DFT results

| compound | case | functional | remark | result |
|---|---|---|---|---|
| zircon (ZrSiO4) | substitutional nitrogen impurity at the oxygen site (N_O), charge +2, spin 1/2, about C1 symmetry, nucleus: Zr with 7 O at 2.02 to 2.45 Å and 1 N at 2.21 Å, 2.21 Å from the atom with the most spin | r2SCAN on HSE06 geometries | a lower, rearranged state exists | ⁹¹Zr quadrupole coupling constant C_Q -28.2 MHz; ∫(ρ↑ − ρ↓) dV over the atom's Voronoi cell -0.009 electrons |
| quartz-type germanium dioxide | substitutional fluorine impurity at the oxygen site (F_O), total magnetization (μB): 1 for q = 0, 0 for q = -1, metastable minimum for q = 0 | r2SCAN | one charge is never the lowest (negative U); it has rearranged away from the named sites; one vibration describes it poorly; such values missed their lab check | S (q = 0, from the q = -1 geometry) 110; energy of the effective phonon mode at charge 0, 1D configuration coordinate for the 0/-1 transition 16 meV; energy of the effective phonon mode at charge -1, 1D configuration coordinate for the 0/-1 transition 25 meV; FWHM at 0 K of the luminescence from hole capture by a centre of charge -1 0.45 eV |
| aluminum nitride | substitutional ruthenium impurity at the aluminum site (Ru_Al), charge -2, spin 3/2, about C3v symmetry, nucleus: Al with 4 N at 1.82 to 1.91 Å, 3.27 Å from the atom with the most spin, mean of 3 alike | DD-PBE0 on HSE06 geometries | the isotropic part lacks core polarization | ²⁷Al Fermi contact coupling A_iso 2.36 MHz; b(²⁷Al) = (A_∥ − A_iso)/2 0.42 MHz |
| rutile titanium dioxide | substitutional vanadium impurity at the titanium site, charge 0, spin 1/2, about C2v symmetry, nucleus: V with 6 O at 1.73 to 2.16 Å, part of the defect and with the most spin | PBEsol on HSE06 geometries | its structure isn't quite that of the measured centre | ∫(ρ↑ − ρ↓) dV over the atom's Voronoi cell 0.837 electrons |